Calculated properties

crystal; symmetry; functional; average volume per atom [Å3/atom]
molybdenum chromium silicide Mo3Cr3Si2; R32, No. 155; GGA-PBEsol; 12.8